Computed values

Y2H2BrI3 (space group P3m1), neutral interstitial lithium, pure-element reservoirs, 32-atom supercell; rev-vdW-DF2; defect formation energy: 0.4 eV
manganese thiochromite (space group P-1), neutral chromium vacancy defect, pure-element reservoirs, 28-atom supercell; GGA-PBEsol; defect formation energy: 1.9 eV
Sc2NbZn (space group P4/mmm), neutral Sc-on-Zn antisite, 32-atom cell, from the pure elements; GGA-PBEsol; defect formation energy: 1.8 eV
ordered In2.5Ga0.5S4 (space group I-4), neutral interstitial hydrogen, pure-element reservoirs, 28-atom supercell; r²SCAN; defect formation energy: 0.4 eV
Sr2Pt3PdSi4 (space group P-4m2), neutral silicon vacancy defect (site 1 of 3), pure-element reservoirs, 30-atom supercell; SOGGA (remark: doubtful: it includes the strain energy of another functional's geometry); defect formation energy: 2.1 eV
LaPtGaN (space group P4/nmm), neutral Ga-on-Pt antisite, 32-atom cell, from the pure elements; OFR2 (remark: doubtful: it includes the strain energy of another functional's geometry); defect formation energy: 1.1 eV
HfZr2Ti2N5 (space group I4mm), neutral titanium vacancy defect (site 1 of 2), pure-element reservoirs, 50-atom supercell; r²SCAN+SOC (remark: doubtful: it includes the strain energy of another functional's geometry); defect formation energy: 1.9 eV
Pt2Au2Cu3 (space group P-1), neutral antisite platinum on the gold sublattice, pure-element reservoirs, 28-atom supercell; r²SCAN; defect formation energy: -0.2 eV
YNi2In (space group P63/mmc), neutral Ni-on-In antisite, 32-atom cell, from the pure elements; MACE-MPA-0 (machine-learned potential); defect formation energy: 0.8 eV
GaGeSe (space group R-3m), neutral Ga-on-Ge antisite, 24-atom cell, from the pure elements; PET-OMat-S+D3(BJ) (machine-learned potential); defect formation energy: 0.5 eV
Mg3CdZn4S8 (space group Cm), neutral S vacancy (site 8 of 8), 32-atom cell, from the pure elements; GGA-PBEsol; defect formation energy: 3.2 eV
ScFeAl (space group Amm2), neutral iron vacancy defect (site 1 of 3), pure-element reservoirs, 36-atom supercell; GGA-PBEsol; defect formation energy: 2.7 eV
In3Al2As5 (space group C2/m), neutral As vacancy (site 1 of 3), 30-atom cell, from the pure elements; PET-OMAD-S (machine-learned potential); defect formation energy: 0.4 eV
LaCoIrGe2 (space group I-4m2), neutral native germanium interstitial, pure-element reservoirs, 25-atom supercell; GGA-PBEsol; defect formation energy: 2.8 eV
Li2YScSe4 (space group P2/m), neutral antisite lithium on the yttrium sublattice, pure-element reservoirs, 32-atom supercell; HSE06 (remark: doubtful: it includes the strain energy of another functional's geometry); defect formation energy: 5.8 eV
BaAu3Bi3 (space group P63/m), neutral Ba-on-Bi antisite, 28-atom cell, from the pure elements; PET-OMat-S (machine-learned potential); defect formation energy: -1.4 eV
gallium sesquitelluride (space group Cm), neutral gallium vacancy defect, 35-atom simulation cell, Te-rich chemical potentials; r²SCAN; defect formation energy: 0.7 eV
CaLaFe2O6 (space group R32), neutral Fe vacancy, 40-atom cell, from the pure elements; r²SCAN+rVV10 (remark: doubtful: it includes the strain energy of another functional's geometry); defect formation energy: 3.9 eV
La8Si5As (space group I-4), neutral As-on-Si antisite (site 1 of 2), 28-atom cell, from the pure elements; GGA-PBEsol; defect formation energy: -1.7 eV
MgZn7S5Se3 (space group Cm), neutral zinc vacancy defect (site 5 of 7), pure-element reservoirs, 32-atom supercell; GGA-PBEsol; defect formation energy: 3.7 eV
In3AlP3Sb (space group Pm), neutral antisite aluminum on the indium sublattice (next to 4 P), pure-element reservoirs, 32-atom supercell; r²SCAN+D4; defect formation energy: -0.3 eV
Y2Pt4Al3Ge (space group P-4m2), neutral antisite aluminum on the platinum sublattice (site 2 of 3), pure-element reservoirs, 30-atom supercell; vdW-DF-cx (remark: doubtful: it includes the strain energy of another functional's geometry); defect formation energy: 1.2 eV
ScInGaN3 (space group Cm), neutral Sc-on-Ga antisite (site 1 of 2), 36-atom cell, from the pure elements; PET-OMat-S (machine-learned potential); defect formation energy: -2.7 eV
CaPdO3 (space group P6322), neutral palladium vacancy defect, pure-element reservoirs, 30-atom supercell; HSE06 (remark: doubtful: it includes the strain energy of another functional's geometry); defect formation energy: 6.3 eV